Simulation summary

tetragonal FeRhGa2 [I4/mmm], double counting: fixed, bands: r2scan, kelvin: 600
functional: r2SCAN+DMFT at 600 K with a fixed double counting, paramagnetic
paramagnet's gap by DMFT: 0.0 eV
paramagnet's largest lasting local moment along one axis by DMFT: 1.31 μB

tetragonal Ag2Zn3SiAs4 [I41/a]
functional: r2SCAN+rVV10
density: 5.60 g/cm³
cohesive energy: 2.83 eV/atom

orthorhombic HfTi2Se4 [Pnnm]
functional: r2SCAN+rVV10
net magnetic moment: 0.00 μB per atom

trigonal Ge2Bi5 [P-3m1]
functional: r2SCAN+rVV10
volume: 33.6 Å³ per atom

tetragonal KSrSb [P4/nmm]
functional: HSE06
calculated least direct gap: 1.90 eV

monoclinic NiIr2O5 [C2/m]
functional: r2SCAN+U
volume: 10.4 Å³ per atom

monoclinic Cs2GeSi [C2/c]
functional: r2SCAN
volume: 40.3 Å³ per atom

NiTi2NbN5 [R3m]
functional: r2SCAN
formation energy: -0.98 eV per atom

monoclinic ZnSn2Sb2 [C2]
functional: r2SCAN+rVV10
density: 5.70 g/cm³
energy above competing phases: 5 meV/atom
cohesive energy: 2.90 eV/atom
states at Fermi level: 0.01 per eV per atom

monoclinic Fe2O(PO4) [C2/c]
functional: r2SCAN+U
largest altermagnetic splitting: 0.55 eV
mean altermagnetic splitting: 0.194 eV
lead of the best altermagnetic order over the best other: 27.6 meV per magnetic atom

triclinic Fe3SiO6F [P1]
functional: r2SCAN+U
volume: 11.4 Å³ per atom

hexagonal IrB(20-21) surface [P-6m2]
functional: r2SCAN
surface energy: 2.07 J/m²

orthorhombic MgB4 [Pnma]
functional: the RPA on formation and cohesion (on r2SCAN's orbitals)
formation energy by the RPA: -0.16 eV per atom
cohesive energy by the RPA: 4.91 eV per atom
measured: formation enthalpy = -105.1 kJ/mol (298 K)

triclinic Nb3V2Ge [P1]
functional: r2SCAN
largest atomic moment: 0.96 μB
magnetisation: 0.00 T
size of the spin polarisation at Fermi level: 0.00 %

hexagonal LuZrMnB6 [P6mm]
functional: r2SCAN
density: 7.35 g/cm³
energy above competing phases: 105 meV/atom
cohesive energy: 6.31 eV/atom
states at Fermi level: 0.19 per eV per atom

rhombohedral InRuO3 [R3c]
functional: r2SCAN
formation energy: -1.30 eV per atom